DFT results

DFT-HSE06 predicts that CuAu-ordered InGaSb2 [P-4m2] has a calculated E_gap of 0.39 eV. Experimentally, Ga0.5In0.5Sb (alloy, F-43m) has a band gap of 0.43 eV.